First-principles data

Calculations on neutral V_{Ge} in Mo2Ru3Si3Ge2 in #10 (cell size N_atoms = 30) with r2SCAN yield a mean outward displacement of first-shell atoms from the defect site of -0.036 Å and a greatest distance moved by any host atom of 0.243 Å.
Calculations on neutral V_{Se} in ordered PbS0.75Se0.25 in #25 (cell size N_atoms = 32) with rVV10 yield a mean outward displacement of first-shell atoms from the defect site of -0.124 Å and a greatest distance moved by any host atom of 0.248 Å.
Calculations on neutral V_{As} (site 1 of 2) in ordered GaP0.5As0.5 in #26 (cell size N_atoms = 32) with r2SCAN yield a mean outward displacement of first-shell atoms from the defect site of -0.174 Å and a greatest distance moved by any host atom of 0.730 Å.
Calculations on neutral Sb_{S} (6-fold site) in Bi2Sb4S2Te7 in #156 (cell size N_atoms = 45) with r²SCAN+D3(BJ) yield a mean outward displacement of first-shell atoms from the defect site of 0.072 Å and a greatest distance moved by any host atom of 0.150 Å.
Calculations on a neutral Te vacancy (site 5 of 7) in MgCd3Hg3Te7 in Cm (42-atom cell) with PBEsol yield a mean outward displacement of first-shell atoms from the defect site of -0.272 Å and a greatest distance moved by any host atom of 1.429 Å.
Calculations on neutral V_{Ti} (next to 3 N and 1 O) in Ti8N4O in #115 (cell size N_atoms = 26) with r2SCAN yield a mean outward displacement of first-shell atoms from the defect site of 0.029 Å and a greatest distance moved by any host atom of 0.086 Å.
Calculations on neutral V_{Yb} in Yb4Bi3 in #220 (cell size N_atoms = 28) with r2SCAN yield a mean outward displacement of first-shell atoms from the defect site of -0.033 Å and a greatest distance moved by any host atom of 0.311 Å.
Calculations on neutral Au_{Ga} (8-fold site) in LaAu4Ga3 in #123 (cell size N_atoms = 32) with r2SCAN yield a mean outward displacement of first-shell atoms from the defect site of 0.104 Å and a greatest distance moved by any host atom of 0.106 Å.
With r2SCAN, we obtain for neutral V_{Al} (site 2 of 4) in TiWPt2Al4 in #25 (cell size N_atoms = 32) a mean outward displacement of first-shell atoms from the defect site of -0.036 Å and a greatest distance moved by any host atom of 0.103 Å.
With r2SCAN, we obtain for neutral V_{O} (site 1 of 3) in NaSrTa2O6 in #65 (cell size N_atoms = 30) a mean outward displacement of first-shell atoms from the defect site of -0.047 Å and a greatest distance moved by any host atom of 0.066 Å.
With r2SCAN, we obtain for a neutral Ni vacancy in Ta3Ni in Pm-3n (32-atom cell) a mean outward displacement of first-shell atoms from the defect site of 0.001 Å and a greatest distance moved by any host atom of 0.022 Å.
With r2SCAN, we obtain for neutral V_{Ti} (site 2 of 3) in Ti5MoCo4 in #123 (cell size N_atoms = 40) a mean outward displacement of first-shell atoms from the defect site of -0.005 Å and a greatest distance moved by any host atom of 0.275 Å.
With r2SCAN, we obtain for neutral In_{Ga} (next to 3 As and 1 P) in In2GaP2As in #8 (cell size N_atoms = 36) a mean outward displacement of first-shell atoms from the defect site of 0.142 Å and a greatest distance moved by any host atom of 0.150 Å.
With PBEsol, we obtain for neutral Mn_{Ti} (next to 12 Mn and 4 Ti) in TiMn3 in #156 (cell size N_atoms = 36) a mean outward displacement of first-shell atoms from the defect site of -0.021 Å and a greatest distance moved by any host atom of 0.052 Å.
With r2SCAN, we obtain for neutral Zr_{Sb} in Zr6GeSb2 in #157 (cell size N_atoms = 27) a mean outward displacement of first-shell atoms from the defect site of 0.018 Å and a greatest distance moved by any host atom of 0.183 Å.
With r2SCAN, we obtain for neutral V_{Cd} (site 3 of 3) in Cd3Zn4Te7 in #1 (cell size N_atoms = 42) a mean outward displacement of first-shell atoms from the defect site of -0.222 Å and a greatest distance moved by any host atom of 0.250 Å.
With r2SCAN, we obtain for neutral V_{Ga} in Sc5Ga2N7 in #12 (cell size N_atoms = 42) a mean outward displacement of first-shell atoms from the defect site of 0.187 Å and a greatest distance moved by any host atom of 0.257 Å.
With r2SCAN, we obtain for neutral V_{Rh} in Mo2RhNi in #47 (cell size N_atoms = 32) a mean outward displacement of first-shell atoms from the defect site of -0.043 Å and a greatest distance moved by any host atom of 0.081 Å.
With PBEsol, we obtain for neutral V_{Co} (next to 8 Ga) in Co4ZnGa3 in #123 (cell size N_atoms = 32) a mean outward displacement of first-shell atoms from the defect site of -0.054 Å and a greatest distance moved by any host atom of 0.058 Å.
Calculations on neutral Fe_{Pt} in FePtPd2Ni4 in #47 (cell size N_atoms = 32) with PBEsol yield a mean outward displacement of first-shell atoms from the defect site of -0.046 Å and a greatest distance moved by any host atom of 0.059 Å.
With r²SCAN+rVV10, we obtain for neutral V_{Se} (site 3 of 6) in TaW3S2Se6 in #6 (cell size N_atoms = 24) a mean outward displacement of first-shell atoms from the defect site of -0.193 Å and a greatest distance moved by any host atom of 0.247 Å.
Calculations on a neutral Al vacancy in PuAl3 in Pm-3m (32-atom cell) with PBEsol (remark: not the ground state) yield a mean outward displacement of first-shell atoms from the defect site of 0.003 Å and a greatest distance moved by any host atom of 0.150 Å.
With r2SCAN, we obtain for neutral Ru_{Al} (11-fold site) in TiRuAl5 in #123 (cell size N_atoms = 28) a mean outward displacement of first-shell atoms from the defect site of -0.025 Å and a greatest distance moved by any host atom of 0.140 Å.
With r2SCAN, we obtain for a neutral N vacancy (next to 6 Sc) in YSc7N8 in Fm-3m (32-atom cell) a mean outward displacement of first-shell atoms from the defect site of 0.081 Å and a greatest distance moved by any host atom of 0.100 Å.